I (I4/mmm, #139) by HSE06+D3(BJ) => density of states within about 0.2 eV of the Fermi level 0.370 states/eV per atom, mean Fermi velocity 16.26 10⁵ m/s
TiBrI2 (Ama2, #40) by r²SCAN => density of states within about 0.2 eV of the Fermi level 0.587 states/eV per atom, spin polarisation near the Fermi level 99.76 %, largest spin moment on one atom 0.911 μB
Zr2IrCo3 (R-3m, #166) by AM05 => density of states within about 0.2 eV of the Fermi level 1.205 states/eV per atom
MnGaGe (P4/nmm, #129), -1% biaxial strain parallel to (001) by SOGGA => density of states within about 0.2 eV of the Fermi level 0.611 states/eV per atom, spin polarisation near the Fermi level -49.38 %, largest spin moment on one atom 1.786 μB; vs lab value: unstrained MnGaGe (Cu2Sb type, P4/nmm): ordered moment = 1.66 μB (for Mn, M(I) site)